DFT results

Q: What does PBE0-D3(BJ)//ωB97X-D3(BJ) give for gaseous Pt(NH2)3Cp (remark: a ground state's spin is unsure)?
A: The singlet–triplet energy difference (triplet minus singlet) is 7.7 kJ mol⁻¹.

Task: estimate the ωB97M-V//ωB97X-D3(BJ) result for gaseous Mo(OC6H5)(N(CH3)2)3.
Answer: singlet–triplet energy difference (triplet minus singlet) 25.0 kJ mol⁻¹

Q: What does r2SCAN-D4//ωB97X-D3(BJ) give for gaseous PtO(acac)2 (acac: acetylacetonate)?
A: The singlet–triplet energy difference (triplet minus singlet) is 3.7 kJ mol⁻¹.

Q: What does ωB97M-V//ωB97X-D3(BJ) give for gaseous MoH2(EtCp)I?
A: The singlet–triplet energy difference (triplet minus singlet) is 26.0 kJ mol⁻¹.